Calculated properties

C14H11KO4 [C2/c] by r²SCAN+rVV10 -> bulk modulus 15 GPa
RuIrO4 [Cmmm] by DFT-r2SCAN -> bulk modulus 285 GPa
TiSnGeO6 [P-31c, #163] by DFT-r2SCAN -> bulk modulus 224 GPa
Sc3IrSi3 [Pnma, #62] by DFT-r2SCAN -> bulk modulus 135 GPa
ordered Ba1.5Sr1.5Au2 [Amm2, #38] by DFT-r2SCAN -> bulk modulus 29 GPa
PdCuAu6 [P4/mmm, #123] by DFT-r2SCAN -> bulk modulus 158 GPa
HfZr2In [P4/mmm, #123] by DFT-r2SCAN -> bulk modulus 103 GPa
Y4Rh2Zn5 [P2/m, #10] by DFT-r2SCAN -> bulk modulus 71 GPa